First-principles data

RPBE//r2SCAN+rVV10 gives the reaction As4(g) → As4* (adsorption of a growth species) on clean AlAs(110) (1.36 nm² cell) (remark: not checked against measurements) an E<sub>ad</sub> (negative if bound) of 0.07 eV.